1. C₁₅H₁₂AgF₃N₄O₃S (#2): r2SCAN+rVV10 ⟨V_Bader⟩(Ag) 21.5 Å^3, ⟨V_Bader⟩(C) 10.3 Å^3, ⟨V_Bader⟩(O) 18.2 Å^3, ⟨V_Bader⟩(N) 17.0 Å^3, ⟨V_Bader⟩(H) 5.3 Å^3, ⟨V_Bader⟩(S) 4.8 Å^3
2. Te2I2Br2 (P1): r2SCAN+rVV10 hole effective mass at 32° from [1−11] 0.50 m₀, hole effective mass at 15° from [10−1] 2.0 m₀, hole effective mass at 18° from the b axis 5.7 m₀
3. Pd₃Zn₅ (#69): r²SCAN reflectivity for light of wavelength 450 nm 45 %, reflectivity for light of wavelength 550 nm 60 %, reflectivity for light of wavelength 633 nm 70 %, reflectivity for light of wavelength 650 nm 72 %
4. Sr₂Zn₃InAl₄ (#115): r²SCAN reflectivity for light of wavelength 450 nm 58 %, reflectivity for light of wavelength 550 nm 57 %, reflectivity for light of wavelength 633 nm 57 %, reflectivity for light of wavelength 650 nm 56 %
5. Mn₂C (#58): r²SCAN Mn 3d electron count per atom (filled states) 5.6, centre of gravity of the occupied Mn 3d states with respect to the Fermi energy -2.56 eV, C 2p electron count per atom (filled states) 3.5, centre of gravity of the occupied C 2p states with respect to the Fermi energy -5.16 eV
6. Cs₄InBr₅ (#79): r2SCAN+rVV10 K/μ 2.43, longitudinal elastic wave velocity (vl) 2.19 km s⁻¹, sound velocity vT (shear mode) 1.13 km s⁻¹, average elastic wave velocity vm 1.26 km s⁻¹, ΘD 107 K, minimum lattice thermal conductivity κ_min 0.20 W/(m·K)
7. KBa₂PaO₅ (#71): r²SCAN magnitude of CQ(Ba) 63.0 MHz, Ba NQR frequency ν_NQR (highest line) 33.8 MHz, Vzz at the Pa nucleus -25.6 ×10²¹ V/m², electric field gradient asymmetry η at the protactinium nucleus 0.88
8. CaMg4V3O12 (Cc): r2SCAN+U bulk modulus B0 122 GPa